Calculated properties

(110)-oriented Ca₂PtAu surface (space group P4/mmm, no. 123), 7.4 Å thin film; r2SCAN; surface energy per unit area 0.8 J/m^2
La₃Zn₂Ga (space group Cmmm, no. 65); PBEsol; E_form -0.4 eV/atom
(100)-oriented Ba₂MgP₂ surface (space group Cmc2₁, no. 36), 4.4 Å thin film; r2SCAN; theoretical VBM–CBM gap 1.4 eV
(110)-oriented ZrV₄Ru₅ surface (space group P4/mmm, no. 123), 4.2 Å thin film; HSE06 (remark: doubtful); density of states within about 0.2 eV of the Fermi energy 0.672 states/eV per atom
TiIrAl2 (space group I-4m2), (100) surface, 5.8 Å film; MS-B86bl (remark: doubtful: it includes the strain energy of another functional's geometry); surface energy per unit area 1.9 J/m^2
HfMoSb (space group I4/mmm, no. 139), Re substitutional on Mo, doped with 25% rhenium; PBEsol; density of states within about 0.4 eV of the Fermi energy 0.466 states/eV per atom
SrNiZnGe₂ (space group F222, no. 22); HSE06; density of states within about 0.4 eV of the Fermi energy 0.331 states/eV per atom
Ba₅V₅O₁₄ (space group P3̄m1, no. 164), Ca substitutional on Ba (9-fold site), site fraction 1/5; MS0; density of states within about 0.4 eV of the Fermi energy 0.233 states/eV per atom; spin polarisation of the electronic states near the Fermi level 99.32 %; net spin magnetization integrated over the cell 7.002 μ_B; maximum local spin moment 2.139 μ_B
MgZrRhGa (space group F4̄3m, no. 216); r2SCAN; optical constant n at 193 nm 1.336; optical extinction coefficient at a wavelength of 193 nm 2.075
orthorhombic V₂O₅ (space group Pmmn, no. 59), P substitutional on O (2-fold site), site fraction 1/20; DD-PBE0; theoretical largest spacing between adjacent energy levels near the Fermi level 0.866 eV; theoretical electronic gap between occupied and empty levels 0.000 eV; net spin magnetization integrated over the cell 3 μ_B; maximum local spin moment 0.714 μ_B; vs measured: undoped V2O5 (orthorhombic, Pmmn): optical gap = 2.2 eV (single crystal, optical absorption edge)
MgMn₆P₄ (space group P6̄m2, no. 187), neutral Mg antisite on the P site (6-fold site), 33-site supercell; r2SCAN+rVV10; density of states within about 0.4 eV of the Fermi energy 0.479 states/eV per atom; spin polarisation of the electronic states near the Fermi level -7.09 %; net spin magnetization integrated over the cell 43.15 μ_B; maximum local spin moment 2.969 μ_B
GaAlS₂Se (space group Cm, no. 8), neutral Ga antisite on the Al site, 30-atom cell, chemical potentials of the pure elements; r2SCAN; formation energy E_f 1.0 eV
(010)-oriented Cu₂CdIn₂Se₅ surface (space group Cm, no. 8), 4.1 Å thin film; HSE12; E_vac − E_CBM 3.6 eV
YMnCo₄ (space group F4̄3m, no. 216), neutral Co vacancy, 24-atom cell, chemical potentials of the pure elements; optPBE-vdW (remark: doubtful: it includes the strain energy of another functional's geometry); formation energy E_f 1.4 eV
Sn₃Si₄C₃ (space group Cm, no. 8); r2SCAN; E_form 0.4 eV/atom
TiMnRhGe, (110) film, ~13 Å thick, outermost Ge replaced by Sn; PBEsol; mean NN distance 2.539 angstrom; thickness d from the bottommost to the topmost atom 11.37 angstrom; distance from a substituted site to the nearest host atom in the film 2.605 angstrom
TiO2 (space group P6222); PBEsol; electron effective mass m* 1.15 mₑ; vs measured: TiO2 (anatase, I41/amd): electron mass = 1 m_e (approximate)
FeCuO3 (space group R-3), (0001) surface, 9.1 Å film; r2SCAN (remark: not the ground state); work function Φ 5.2 eV
wurtzite GaN (space group P63mc), Zr substituting for Ga, 1 in 18; HSE06; theoretical largest spacing between adjacent energy levels near the Fermi level 3.014 eV; theoretical electronic gap between occupied and empty levels 0.000 eV; vs measured: undoped GaN (P63mc): band gap = 3.39 eV (bulk)
PbCdSe2 (space group P63mc), (10-10) surface, 7.3 Å film; rSCAN; theoretical VBM–CBM gap 1.8 eV
(100)-oriented ZrPd₅Ag₂ surface (space group I4/mmm, no. 139), 8.1 Å thin film; r2SCAN; surface energy per unit area 1.6 J/m^2
(111)-oriented Mg₈SiSn₃ surface (space group Pm3̄m, no. 221), 3.8 Å thin film; HISS; theoretical VBM–CBM gap 1.0 eV
Y8AuGe5 (space group I-4), Ga substituting for Ge (site 1 of 2), 1 in 10; r2SCAN; energy of substitution 1.1 eV
Sc₃ZrO (space group Cm, no. 8); MACE-MPA-0 (machine-learned potential); Hill shear modulus 45.85 GPa; Hill-averaged Young's modulus 117.4 GPa; ν_VRH 0.280; longitudinal acoustic velocity (polycrystalline average) 5.996 km/s; polycrystalline shear wave velocity 3.312 km/s; Debye temperature from elastic constants 410.1 K
HfTiGe₂O₈ (space group Pm, no. 6), S substitutional on O (site 1 of 8), doped with 12.5% sulfur; HSE06; theoretical largest spacing between adjacent energy levels near the Fermi level 1.821 eV; theoretical electronic gap between occupied and empty levels 1.821 eV
CaLa₂Cu₂Al₇ (space group C2/m, no. 12), neutral Cu antisite on the La site, 36-site supercell; AM05; density of states within about 0.4 eV of the Fermi energy 0.423 states/eV per atom
NaMg₂AlSe₄ (space group I4̄2m, no. 121); SOGGA; electron effective mass m* 0.20 mₑ
NbRuGe (space group P-6m2), neutral Ru vacancy, 36-atom cell; PBEsol; density of states within about 0.4 eV of the Fermi energy 0.594 states/eV per atom
orthorhombic SiS₂, Fe substitutional on Si, site fraction 1/16; HSE06 (remark: doubtful); theoretical largest spacing between adjacent energy levels near the Fermi level 1.403 eV
GaTaO4 (space group C2/m); r2SCAN; E_form -2.7 eV/atom
(100)-oriented Ni₇In₃ surface (space group C2/m, no. 12), 6.5 Å thin film; BLYP (remark: doubtful: it includes the strain energy of another functional's geometry); surface energy per unit area 0.7 J/m^2
GaAl₃P₂As₂ (space group Amm2, no. 38), neutral As vacancy, 32-atom cell, chemical potentials of the pure elements; SOGGA (remark: doubtful: it includes the strain energy of another functional's geometry); formation energy E_f 3.6 eV